formula	symmetry	case	theory	remark	result
unsupported (0001) nanosheet of 6 cation layers taken from the wurtzite polymorph of ZnO (P6_3mc)	-	2 by 2 cell, the positive face taking up 3 Cl⁻ and the negative face the same number of H⁺ for every 36 Å²	r2SCAN+rVV10	not checked against measurements	effective coordination number (ECoN) of cation layer 1 from the positive polar face 4.4; effective coordination number (ECoN) of cation layer 2 from the positive polar face 3.9; effective coordination number (ECoN) of cation layer 3 from the positive polar face 4.0; effective coordination number (ECoN) of cation layer 4 from the positive polar face 4.0; effective coordination number (ECoN) of cation layer 5 from the positive polar face 3.9; effective coordination number (ECoN) of cation layer 6 from the positive polar face 3.8
Ni₃Si(111)	Pm-3m, cubic	L1₂ structure, 16.0-Å-thick slab relaxed in the 1×1 cell, cleavage between layers separated by 2.00 Å, mixed Ni/Si outer layers on both sides, the Si atom lying 1.98 Å below the outermost atom	r2SCAN	r2SCAN probably overstates the clean faces' magnetism	outward displacement from the ideal bulk position 0.02 Å; magnitude of the lateral shift from the unrelaxed bulk position 0.00 Å; Bader effective charge Q 0.55 e; closest Si-Ni contact 2.407 Å; local magnetic moment 0.00 μ_B
pristine monoclinic ZrO₂(001)	-	etch step SOCl2(g) → Cl (on 2 Zr) + SOCl (on 1 O and 2 Zr), with the surface's Zr-O parted (SOCl2 breaking its S-Cl bond), periodic surface cell, 1.07 nm² in area	r2SCAN+rVV10	the surface is metastable, as it has a lower form	zero-point energy contribution to the adsorption energy prior to reaction 0.04 eV; difference in zero-point vibrational energy between the product and the separated reactants 0.07 eV
OCHCHCO adsorbed on Rh(100)	-	-	rev-vdW-DF2	this method missed its lab check on binding energies	harmonic-oscillator adsorption free energy at 10 Pa, 200 °C -1.45 eV; harmonic-oscillator adsorption free energy at 10 Pa, 300 °C -1.14 eV; harmonic-oscillator adsorption free energy at 10 Pa, 400 °C -0.83 eV
initially bare GaAs(110) surface at HBr coverage of 8.9 nm⁻²	-	removal of one surface atom as GaBr3(g), periodic surface cell, 1.35 nm² in area	r2SCAN+rVV10	not checked against measurements; a rebuilt layer, which a real surface needn't reach; an upper bound	lowest-energy removal cost among the sites examined, any ligands taken off the surface 1.15 eV
SiO₂(101) (α-cristobalite, 4.9 single silanols/nm²)	-	band of the O-H stretch of weakly hydrogen-bonded OH bonded to Si (the lower in wavenumber of 2 such; one mode per cell) at the reacting site after the step O-H* + HfCp2Me2 → O-Hf(C5H5)2Me* + CH4, computational cell 1.6 nm² in area	PBEsol	not checked against measurements; the product may have lower forms	IIR per cell (E ⊥ surface) 240 km/mol
thermal ALD of ZrSi2 on Si-terminated ZrSi2(021) (axes c < a < b) from Zr(N(CH3)2)3Cp, then SiCl4, then H2	-	doses: 10 Pa for 2 s then 100 Pa for 10 s then 100 Pa for 10 s, with 5 s purges	a mean-field microkinetic model on optB88-vdW//rev-vdW-DF2 (worse than guessing on published processes)	this model missed its lab check; the model has no sink for the precursor's carbon, so any that stays limits growth; no growth of ZrSi2, with solid Si3N4 favoured; that may be false, as this functional puts deposition too far uphill; not yet steady	net Si GPC at 300 °C -0.0070 atoms/nm²; net Zr GPC at 300 °C 0.00 atoms/nm²
Si dangling bond (backed by three O) with Sb in place of the Si near the interface of nitrided SiO2 on Si(001)	-	a-SiO₂ side of interface 1, d = 5.9 Å	HSE06	one site in one model	net spin magnetic moment in charge state 0 0.00 μ_B; nearest-neighbour distance of the Sb atom (Sb–O), q = 0 1.947 Å; intrinsic atomic orbital charge, Sb atom, q = 0 1.55 e
acac* + N₂H₄* → Hacac* + NH₂NH* on Ir(100)	-	Hacac: acetylacetone (enol), acac: acetylacetonate	harmonic transition-state theory on rev-vdW-DF2	this method missed its lab check on barriers; the barrier may be too low, as DFT didn't follow the whole path	log10(kf/s⁻¹) at 200 °C, per site at unit coverages 5.8; log10(kf/s⁻¹) at 300 °C, per site at unit coverages 7.2; log10(kf/s⁻¹) at 400 °C, per site at unit coverages 8.1; base-10 logarithm of the per-site reverse rate constant in s⁻¹ at 300 °C and unit coverages 5.4
Si-I	-	defect pair of a substitutional gold atom and the iron interstitial (Au_{Si}–Feᵢ), charge -1, spin 2, about Cs symmetry, nucleus: Si with 4 Si at 2.36 Å, 6.05 Å from the atom with the most spin, mean of 2 alike	HSE06	the ground state is unsure; the isotropic part lacks core polarization	²⁹Si isotropic hf coupling (Axx + Ayy + Azz)/3 -5.22 MHz; anisotropic ²⁹Si hyperfine constant b (A∥ = a + 2b) -0.60 MHz
hexagonal La₂O₃	P-3m1, trigonal	defect pair of hafnium at the lanthanum position and an oxygen vacancy (Hf_{La}–V_{O}), charge 0, spin 1/2, on the O site with 4 La at a mean 2.39 Å, about Cs symmetry, nucleus: La with 6 O at 2.37 to 2.79 Å, with the most spin, mean of 2 alike	PBEsol on HSE06 geometries	this charge is never the stable one	N↑ − N↓ in the atom's Voronoi cell 0.115 electrons
α-Al₂O₃	-	molybdenum at the aluminum position (Mo_{Al}), total spin moment of 1 μB in the +2 charge state and 2 μB in the +1 charge state	DD-r2SCAN	such barriers missed their lab check, and real ones can be far lower	activation barrier for capture of a hole at charge +1, Marcus model 0.57 eV
amorphous In₂O₃	-	In atom (bonded to 5 O; 2.57 Å from the defect) at interstitial H (charge +1; as a hydroxyl; nearest metals In at 2.6 Å, In at 2.6 Å, In at 2.6 Å, In at 2.7 Å and In at 2.8 Å)	r2SCAN	such values missed their lab check, which had only other elements; a learned potential made the glass	quadrupole coupling constant C_Q of ¹¹⁵In -134 MHz; η (EFG) 0.80
thermal ALD of Cu on Cu(111) from [CuI]3, then SiH4	-	doses: 10 Pa for 2 s then 100 Pa for 10 s, with 5 s purges	a mean-field microkinetic model on optB88-vdW//rev-vdW-DF2 (worse than guessing on published processes)	this model missed its lab check; growth may be false or begin too cold, as the functionals may put it too far downhill; self-limited growth, with solid Cu15Si4 favoured	net Cu GPC at 200 °C 0.81 atoms/nm²
gaseous CFCl2Br	-	name: bromodichlorofluoromethane	binary-encounter-Bethe (BEB) theory on G0W0 levels//ωB97X-D3(BJ)	not checked against measurements	total electron-impact ionization cross section at 100 eV 12.7 Å²; total electron-impact ionization cross section at 200 eV 10.1 Å²; total electron-impact ionization cross section at 500 eV 5.97 Å²; total electron-impact ionization cross section at 1000 eV 3.62 Å²
baddeleyite-type HfO₂	-	defect pair of titanium at the hafnium position and the hydrogen interstitial (Ti_{Hf}–Hᵢ), total spin moment of 1 μB in the -2 charge state and 2 μB in the -3 charge state	HSE06	the pair isn't bound at some charges; the host also self-traps holes; such values missed their lab check	free-to-bound emission linewidth at 0 K (hole capture in charge state -3) 0.56 eV